With PET-OMat-S (machine-learned potential), we obtain for the (100) surface of Ge₂HoRu₂ (#139) (8.4 Å thin film) a surface energy σ of 1.84 J m-2. With rigid-ion Morse (force field), we obtain for the (0001) surface of ilmenite-type O₃SnZn (#148) (14.0 Å thin film) a surface energy σ of 0.87 J m-2. Calculations on the (100) surface of AgS₂Sb (#99) (8.2 Å thin film) with HSE06 (remark: doubtful: it includes the strain energy of another functional's geometry) yield a surface energy σ of 0.15 J m-2. With BEEF-vdW, we obtain for the (111) surface of Br₆Fr₂W (#225) (18.5 Å thin film) a surface energy σ of 0.13 J m-2. With PBEsol, we obtain for the (101̄0) surface of GePdPt (#186) (3.5 Å thin film) a surface energy σ of 1.63 J m-2. With HISS, we obtain for the (112̄0) surface of LaRu (#194) (4.9 Å thin film) (remark: doubtful: it includes the strain energy of another functional's geometry) a surface energy σ of 1.05 J m-2. With HSE06, we obtain for the (110) surface of Ag₅Ga₄Zn₂ (#12) (9.0 Å thin film) (remark: doubtful: it includes the strain energy of another functional's geometry) a surface energy σ of 0.65 J m-2. Calculations on the (0001) surface of Ca₃N₃W (#176) (5.0 Å thin film) with PET-MAD-S 1.6 (machine-learned potential) yield a surface energy σ of 0.72 J m-2. Calculations on the (112̄0) surface of AlBaZn₂ (#166) (6.6 Å thin film) with HSE12s (remark: doubtful: it includes the strain energy of another functional's geometry) yield a surface energy σ of 0.61 J m-2. Calculations on the (110) surface of In₄PdY₅ (#123) (9.9 Å thin film) with PBEsol yield a surface energy σ of 1.03 J m-2. Calculations on the (100) surface of AlMg₂Pd₅ (#55) (8.1 Å thin film) with HSE06 (remark: doubtful: it includes the strain energy of another functional's geometry) yield a surface energy σ of 1.52 J m-2. With optB86b-vdW+SOC, we obtain for the (112̄0) surface of AsN₂U₂ (#164) (3.8 Å thin film) (remark: doubtful: it includes the strain energy of another functional's geometry) a surface energy σ of 1.65 J m-2.